First-principles data

With ωB97X-D3(BJ), we obtain for gaseous Zn(Me-amd) (name: (N,N'-dimethylacetamidinato)zinc) a shortest Zn-N distance (center to ligand) of 2.064 Å, a longest Zn-N distance (center to ligand) of 2.069 Å and a N-Zn-N angle of 65 degrees.